Formula; System; Method; Remark; Reaction energy from separated reactants to separated products [eV]
a Si dangling bond (backed by two Si and one O) near the interface of HfO2/SiO2 on Si(001) (model 2); 0.5 Å into the Si from interface 1, the upper (001) face of Si against SiO2, total charge 0, reaction: Si• + HF → Si-F + H; HSE06; "one path at one site in one model; an end point may not be fully relaxed; not checked against measurements"; -0.28
near-interface Ge dangling bond with three Ge–Si back bonds in the SiO₂/unstrained Si₀.₇₅Ge₀.₂₅(001) system; 0.5 Å into the Si0.75Ge0.25 from interface 2, total charge 0, reaction: Ge• + H2 → Ge-H + H; HSE06; "one path at one site in one model; this method missed its lab check"; 1.25
Ga dangling bond back-bonded to three N atoms near the interface of SiO₂ on the polar faces of GaN; 0.7 Å into the GaN from interface 1, the Ga face, (0001), of GaN against SiO2, total charge 0, reaction: Ga• + H2 → Ga-H + H; RPBE; "one path at one site in one model; not checked against measurements"; 1.58
trivalent silicon defect (neighbors: 2 Ge + 1 O) near the interface of Si-lattice-matched strained Si₀.₇₅Ge₀.₂₅(001) with a HfO₂-on-SiO₂ dielectric; 0.4 Å into the Si0.75Ge0.25 from interface 4, the lower (001) face of Si0.75Ge0.25 against SiO2, total charge 0, reaction: Si• + H2 → Si-H + H; r2SCAN; "one path at one site in one model; the same calculation in HSE06 missed its lab check"; 1.01
Ge dangling-bond defect of the Ge_2O≡Ge type near the interface of Al₂O₃ on Ge(001); 0.9 Å into the Ge from interface 1, the upper (001) face of Ge against Al2O3, total charge 0, reaction: Ge• + HF → Ge-F + H; HISS; "one path at one site in one model; not checked against measurements"; 0.85
SiO₂ on (110) silicon; Si dangling bond (backed by three Si, a centre of the Pb family) near the interface, 0.9 Å into the Si from interface 1, total charge 0, reaction: Si• + H2 → Si-H + H; HISS; "one path at one site in one model; the same calculation in HSE06 missed its lab check"; 1.03
a Si dangling bond (backed by one Ge, one O and one Si) near the interface of HfO2/SiO2 on Si0.5Ge0.5(001) strained to Si; 0.7 Å into the Si0.5Ge0.5 from interface 1, the upper (001) face of Si0.5Ge0.5 against SiO2, total charge 0, reaction: Si• + HF → Si-F + H; r2SCAN; "one path at one site in one model; not checked against measurements"; -0.14